First-principles data

Crystal & Space group & System & Method & Remark & Vacuum work function [eV] \\
\hline
GeSb$_2$Se$_2$Te$_2$ & R$\bar{3}$m & (11$\bar{2}$0) surface plane, 8.5 Å film & GGA-PBEsol & doubtful & 4.34 \\